First-principles data

According to rev-vdW-DF2, the reaction CH2NH2* → CH2NH* + H* on Si-terminated C54-TiSi2(111) has a stretched N-H bond length in the TS geometry (bond breaking) of 1.40 angstrom, a rigid-slab imaginary frequency at the first-order saddle point, given as a positive number of 1202 cm^-1, a net charge on the adsorbate at the saddle point (Bader partitioning) of -1.15 e and a zero-point energy correction to the forward activation energy of -0.18 eV.

At the rev-vdW-DF2 level, the reaction Ti(CH3CH(CH3)O)2(NH)* → Ti(CH3CH(CH3)OH)(CH3CH(CH3)O)N* on N/Ti-terminated TiN(100) shows a stretched N-H bond length in the TS geometry (bond breaking) of 1.56 angstrom, an O···H distance in the TS geometry (bond making) of 1.11 angstrom, a rigid-slab imaginary frequency at the first-order saddle point, given as a positive number of 542 cm^-1, a net charge on the adsorbate at the saddle point (Bader partitioning) of -0.40 e and a zero-point energy correction to the forward activation energy of -0.05 eV.

According to rev-vdW-DF2, the splitting of surface-bound N2H4 into surface-bound NH2NH and H on the ruthenium (0001) surface already carrying 1.9 ethylcyclopentadienyl ligands per square nanometer (slab cell with a surface area of 1.59 nm²) has a stretched N-H bond length in the TS geometry (bond breaking) of 1.50 angstrom, a rigid-slab imaginary frequency at the first-order saddle point, given as a positive number of 1195 cm^-1, a net charge on the adsorbate at the saddle point (Bader partitioning) of -0.22 e and a zero-point energy correction to the forward activation energy of -0.26 eV.

According to rev-vdW-DF2, the reaction NH3* → NH2* + H* on Al/Rh-terminated RhAl(110) has a stretched N-H bond length in the TS geometry (bond breaking) of 1.64 angstrom, a rigid-slab imaginary frequency at the first-order saddle point, given as a positive number of 671 cm^-1, a net charge on the adsorbate at the saddle point (Bader partitioning) of -0.53 e and a zero-point energy correction to the forward activation energy of -0.25 eV.

At the rev-vdW-DF2 level, cleavage of hydrogen from surface-bound CNH, with CN and H both staying adsorbed, on NbSi2(10-12) terminated by silicon (remark: the surface itself rearranges) shows a stretched N-H bond length in the TS geometry (bond breaking) of 1.42 angstrom, a rigid-slab imaginary frequency at the first-order saddle point, given as a positive number of 1100 cm^-1, a net charge on the adsorbate at the saddle point (Bader partitioning) of -1.54 e and a zero-point energy correction to the forward activation energy of -0.21 eV.

According to rev-vdW-DF2, NH3* → NH2* + H* on Cp-precovered Mo(110) (1.7 Cp/nm²) (slab cell with a surface area of 1.75 nm²) has a stretched N-H bond length in the TS geometry (bond breaking) of 1.32 angstrom, a rigid-slab imaginary frequency at the first-order saddle point, given as a positive number of 1279 cm^-1, a net charge on the adsorbate at the saddle point (Bader partitioning) of -0.34 e and a zero-point energy correction to the forward activation energy of -0.18 eV.

At the rev-vdW-DF2 level, the elementary step Mo(NH)(OH)* → Mo(OH)N* + H* on β-Mo2N(001) (Mo/N termination) shows a stretched N-H bond length in the TS geometry (bond breaking) of 1.50 angstrom, a rigid-slab imaginary frequency at the first-order saddle point, given as a positive number of 1318 cm^-1, a net charge on the adsorbate at the saddle point (Bader partitioning) of -0.79 e and a zero-point energy correction to the forward activation energy of -0.17 eV.

According to rev-vdW-DF2, the splitting of adsorbed Ta(NH3)I5 into adsorbed Ta(NH2)I5 and one hydrogen adatom on the nitrogen-terminated (10-11) plane of epsilon-phase TaN (remark: further bonds break past the saddle) has a stretched N-H bond length in the TS geometry (bond breaking) of 1.33 angstrom, a rigid-slab imaginary frequency at the first-order saddle point, given as a positive number of 1188 cm^-1, a net charge on the adsorbate at the saddle point (Bader partitioning) of -0.74 e and a zero-point energy correction to the forward activation energy of -0.16 eV.

At the rev-vdW-DF2 level, the elementary step NH* → H* + N* on NH/Rh(111) (7.9 NH nm⁻² preadsorbed) (slab cell with a surface area of 1.01 nm²) (remark: the layer rearranges into a higher form than its reference, and a lower one may exist) shows a stretched N-H bond length in the TS geometry (bond breaking) of 1.48 angstrom, a rigid-slab imaginary frequency at the first-order saddle point, given as a positive number of 1060 cm^-1, a net charge on the adsorbate at the saddle point (Bader partitioning) of -0.59 e and a zero-point energy correction to the forward activation energy of -0.17 eV.

At the rev-vdW-DF2 level, cleavage of hydrogen from surface-bound CH2NH2, with CH2NH and H both staying adsorbed, on RuAl(100) terminated by aluminum shows a stretched N-H bond length in the TS geometry (bond breaking) of 1.47 angstrom, a rigid-slab imaginary frequency at the first-order saddle point, given as a positive number of 1254 cm^-1, a net charge on the adsorbate at the saddle point (Bader partitioning) of -1.37 e and a zero-point energy correction to the forward activation energy of -0.22 eV.

At the rev-vdW-DF2 level, the dissociation of adsorbed CH3NH into adsorbed CH3N and H on Ni/Si-terminated NiSi(010) (b < a < c setting) shows a stretched N-H bond length in the TS geometry (bond breaking) of 1.57 angstrom, a rigid-slab imaginary frequency at the first-order saddle point, given as a positive number of 875 cm^-1, a net charge on the adsorbate at the saddle point (Bader partitioning) of -1.18 e and a zero-point energy correction to the forward activation energy of -0.22 eV.

According to rev-vdW-DF2, NH2_ad → NH_ad + H_ad on IrSi (011) (Si-terminated, axes b < a < c) has a stretched N-H bond length in the TS geometry (bond breaking) of 1.54 angstrom, a rigid-slab imaginary frequency at the first-order saddle point, given as a positive number of 1073 cm^-1, a net charge on the adsorbate at the saddle point (Bader partitioning) of -0.82 e and a zero-point energy correction to the forward activation energy of -0.16 eV.